DFT results

Compound & Symmetry & System & Theory & Result \\
\hline
cubic LaScAl4 & F-43m, cubic & - & MS-B86bl & near-Fermi-level density of states (DOS, window half-width ≈ 0.4 eV) 0.596 states/eV per atom \\
BaYMn4P4 & P4/mmm & neutral Ba-on-Y antisite, 40-atom cell & HSEsol & near-Fermi-level density of states (DOS, window half-width ≈ 0.4 eV) 0.407 states/eV per atom; spin polarization near the Fermi level -8.42 %; total spin moment per cell 56.18 μB; maximum local spin moment 3.466 μB \\
tetragonal Zr2PtNi2 & P4/mbm, tetragonal & palladium on the platinum site (Pd_Pt), 1/6 substitution & r²SCAN & near-Fermi-level density of states (DOS, window half-width ≈ 0.4 eV) 0.640 states/eV per atom \\
tetragonal TaMnPd6 & P4/mmm, tetragonal & - & BEEF-vdW & near-Fermi-level density of states (DOS, window half-width ≈ 0.4 eV) 0.383 states/eV per atom; spin polarization near the Fermi level 21.99 %; maximum local spin moment 4.037 μB \\
tetragonal La3ScZn4 & P4/mmm, tetragonal & - & r²SCAN & near-Fermi-level density of states (DOS, window half-width ≈ 0.4 eV) 0.921 states/eV per atom \\
rhombohedral Pd2Te3 & R-3m, rhombohedral & neutral palladium self-interstitial (Pd_i), cell size N_atoms = 35 & mBEEF & near-Fermi-level density of states (DOS, window half-width ≈ 0.4 eV) 0.525 states/eV per atom \\
rhombohedral Sc2IrCo3 & R-3m, rhombohedral & neutral scandium vacancy defect (Vac_Sc), cell size N_atoms = 24 & PBEsol & near-Fermi-level density of states (DOS, window half-width ≈ 0.4 eV) 1.189 states/eV per atom; spin polarization near the Fermi level -29.32 %; total spin moment per cell 7.086 μB; maximum local spin moment 0.702 μB \\
Zr5Te6 & P-3m1 & - & SOGGA & near-Fermi-level density of states (DOS, window half-width ≈ 0.4 eV) 0.573 states/eV per atom \\
cubic CaLaAuCu & F-43m, cubic & europium on the calcium site (Eu_Ca), 1/8 substitution & r²SCAN & near-Fermi-level density of states (DOS, window half-width ≈ 0.4 eV) 0.740 states/eV per atom; spin polarization near the Fermi level 11.91 %; total spin moment per cell 7.089 μB; maximum local spin moment 6.884 μB \\
tetragonal SrZn2Al6 & P4/mmm, tetragonal & potassium on the strontium site (K_Sr), 1/4 substitution & WC & near-Fermi-level density of states (DOS, window half-width ≈ 0.4 eV) 0.411 states/eV per atom \\
hexagonal Sc3Hf3MnSe2 & P-62m, hexagonal & - & HSE06 & near-Fermi-level density of states (DOS, window half-width ≈ 0.4 eV) 0.739 states/eV per atom \\
trigonal TaTi2SiC4 & P3m1, trigonal & nitrogen on the carbon site (N_C) (next to 3 Si and 1 Ta), 1/16 substitution & vdW-DF-cx & near-Fermi-level density of states (DOS, window half-width ≈ 0.4 eV) 0.252 states/eV per atom \\